First-principles data

When WO2Cl2 adsorbed on α-cristobalite SiO2(101) with 4.9 single silanols per nm² (coverage 0.61 per nm², intact) is calculated with r2SCAN+rVV10, the net Bader charge on the adsorbate is -0.01 e and the vacuum level shift on adsorption is 0.21 eV.